compound & functional & remark & shortest interfacial Zn–Mo bond, adsorbate Zn to surface Mo [Å] & shortest interfacial C–Mo bond, adsorbate C to surface Mo [Å] & shortest interfacial H–Mo bond, adsorbate H to surface Mo [Å] & shortest interfacial F–Mo bond, adsorbate F to surface Mo [Å] & intramolecular Zn–C bond length of the adsorbed species [Å] & max. C-H bond length (adsorbate) [Å] \\
\hline
Zn(C$_{2}$H$_{5}$)F adsorbed on the Mo (110) facet & rev-vdW-DF2 & some starts fell apart, so it may be short-lived & 2.62 & 2.41 & 2.12 & 2.03 & 2.27 & 1.14 \\